Simulation summary

GGA-PBEsol run on alpha-NiS (P63/mmc), +1.2% biaxial strain in the (11-20) plane finished: strain perpendicular to the (11-20) plane = -1.574 %